According to PBEsol + dilute-defect thermodynamics, OsAl (Pm-3m) (0.2 at.% Al-rich) (remark: the same calculation in r2SCAN missed its lab check on diffusion in compounds; a lower path may exist) has an effective activation energy for diffusion via the Os antisite-vacancy pair at 300 °C (formation + migration) of 7.07 eV, a total effective activation energy for diffusion by vacancy pairs (divacancies) at 300 °C, formation plus migration of 6.01 eV and a Q_eff (300 °C, Al interstitial, formation + migration) of 5.68 eV.